WC gives Sc₃GaAl₃N₇ (R3m, #160) a mean electron mass of 0.44 m_e.
LDA predicts that CdZnS₂ (P3m1, #156) has a mean electron mass of 0.15 m_e.
HSEsol predicts that HCl (Pnma) (at 3 GPa) (remark: doubtful: the result may have an error that comes from the set-up or the analysis) has a mean electron mass of 0.50 m_e.
rVV10 gives C₈H₇BrO₂ (P-1, #2) (-1% equibiaxial strain in (001)) (remark: doubtful) a mean electron mass of 6.01 m_e.
rev-vdW-DF2 gives As₂SO₂ (C2, #5) (+1.5% equibiaxial strain in (001)) a mean electron mass of 0.77 m_e.
r2SCAN predicts that NaHfPO₅ (C2/c, #15) has a mean electron mass of 1.03 m_e.
GLLB-SC gives Ge3Si3N8 (R3) a mean electron mass of 0.35 m_e.
SCAN predicts that Ga2Te5 (I4/m) (+3.38% shear strain between [001] and [100]) (remark: doubtful) has a mean electron mass of 0.20 m_e.